Sc2Mn3Ru in C2/m by r²SCAN → Curie point temperature 586 K, magnetic transition temperature (MFA) 1110 K, Curie–Weiss temperature -1200 K, total magnon bandwidth W_mag 318 meV, magnon stiffness 860 meV Å², exchange constant A 8.7 pJ/m
Hf4FeP (hafnium iron phosphide) in P4/mcc by r²SCAN → Curie point temperature 323 K, magnetic transition temperature (MFA) 536 K, Curie–Weiss temperature 536 K, total magnon bandwidth W_mag 299 meV
TiMnP (titanium manganese phosphide) in Pnma by r²SCAN → Curie point temperature 601 K, magnetic transition temperature (MFA) 819 K, Curie–Weiss temperature 819 K, magnon stiffness 487 meV Å², exchange constant A 10 pJ/m
Eu4OBr6 in P63mc by r²SCAN+U → Curie point temperature 7.0 K, magnetic transition temperature (MFA) 14 K, Curie–Weiss temperature 13 K, total magnon bandwidth W_mag 1.7 meV, magnon stiffness 1.8 meV Å², exchange constant A 0.07 pJ/m
Ba8In3 in P-1 by r²SCAN → Curie point temperature 78 K, magnetic transition temperature (MFA) 89 K, Curie–Weiss temperature 88 K
Nb2CrFe in P4/mmm by r²SCAN → Curie point temperature 483 K, total magnon bandwidth W_mag 378 meV
NiRh4Pd in P4/mmm by r²SCAN → Curie point temperature 383 K
NaEuRhH6 in F-43m by r²SCAN+U → Curie point temperature 1.9 K, magnetic transition temperature (MFA) 2.5 K, Curie–Weiss temperature 2.5 K, total magnon bandwidth W_mag 0.27 meV, magnon stiffness 0.75 meV Å², exchange constant A 0.02 pJ/m
W-Mo-Cr compound WMo6Cr in P4/mmm by r²SCAN → Curie point temperature 376 K, magnetic transition temperature (MFA) 398 K, Curie–Weiss temperature 398 K, total magnon bandwidth W_mag 224 meV
SrCaFeO4 (strontium calcium iron oxide) in I4mm by r²SCAN → Curie point temperature 278 K, magnetic transition temperature (MFA) 961 K, Curie–Weiss temperature 961 K
EuMg5As4 in P-3m1 by r²SCAN+U → Curie point temperature 7.6 K, magnetic transition temperature (MFA) 16 K, Curie–Weiss temperature 16 K, total magnon bandwidth W_mag 1.7 meV
ReAg3I2Br6 in C2/m by r²SCAN → Curie point temperature 168 K, magnetic transition temperature (MFA) 226 K, Curie–Weiss temperature 226 K, total magnon bandwidth W_mag 88 meV
Zr-Ga-Sn compound Zr5Ga2Sn in I4/mcm by r²SCAN → Curie point temperature 200 K, magnetic transition temperature (MFA) 379 K, Curie–Weiss temperature 371 K
Sc-Fe-Bi compound Sc6FeBi2 in P-62m by r²SCAN → Curie point temperature 181 K, magnetic transition temperature (MFA) 237 K, Curie–Weiss temperature 237 K, total magnon bandwidth W_mag 96 meV
Hf4FeSi in P4/mcc by r²SCAN → Curie point temperature 475 K, magnetic transition temperature (MFA) 705 K, Curie–Weiss temperature 705 K, total magnon bandwidth W_mag 380 meV
Zr-Fe-In compound Zr3Fe2In3 in P-62m by r²SCAN → Curie point temperature 573 K, magnetic transition temperature (MFA) 734 K, Curie–Weiss temperature 734 K, total magnon bandwidth W_mag 435 meV, magnon stiffness 1020 meV Å², exchange constant A 6.5 pJ/m
Pb3EuCl8 (lead europium chloride) in R-3m by r²SCAN+U → Curie point temperature 0.64 K, magnetic transition temperature (MFA) 1.3 K, Curie–Weiss temperature 1.3 K, total magnon bandwidth W_mag 0.13 meV
CuTi2Te4 in Fd-3m by r²SCAN → Curie point temperature 179 K, magnon stiffness 1370 meV Å², exchange constant A 3.2 pJ/m
Hf-Mn-Ru compound Hf4MnRu3 in Pmmm by r²SCAN → Curie point temperature 15 K, magnetic transition temperature (MFA) 22 K, Curie–Weiss temperature 22 K, total magnon bandwidth W_mag 158 meV, magnon stiffness 341 meV Å², exchange constant A 0.10 pJ/m
InV2O5 (indium vanadium oxide) in Cmcm by r²SCAN → Curie point temperature 166 K, magnon stiffness 115 meV Å², exchange constant A 1.4 pJ/m
EuRhIn2 in Cmcm by r²SCAN+U → Curie point temperature 29 K, magnetic transition temperature (MFA) 35 K, Curie–Weiss temperature 35 K, total magnon bandwidth W_mag 4.8 meV
V-Mn-Fe compound V3Mn2Fe in P4/mmm by r²SCAN (remark: may be wrong, to judge by measurements) → Curie point temperature 2600 K, magnetic transition temperature (MFA) 3440 K, Curie–Weiss temperature -6030 K, total magnon bandwidth W_mag 908 meV, magnon stiffness 11600 meV Å², exchange constant A 68 pJ/m
BaEu2(PO4)2 in R-3m by r²SCAN+U → Curie point temperature 11 K, magnetic transition temperature (MFA) 22 K, Curie–Weiss temperature 22 K, total magnon bandwidth W_mag 3.1 meV, magnon stiffness 2.0 meV Å²
Ti-Cr-Al compound Ti4CrAl3 in P4/mmm by r²SCAN → Curie point temperature 350 K, total magnon bandwidth W_mag 416 meV